[hybrid DFT (HSE06)] MgHgZn2Se4 (I-42m), (110) surface, ending in MgHgSe2 over Zn2Se2, from the bulk band edges: electron affinity χ = 4.3 eV
[DD-RSH-CAM] MgIn₂SnAs₄ (I4̄2m), antisite indium on the magnesium sublattice: (0/+1) charge transition level above the VBM = 1.04 eV, (0/+1) charge transition level below the CBM = 0.00 eV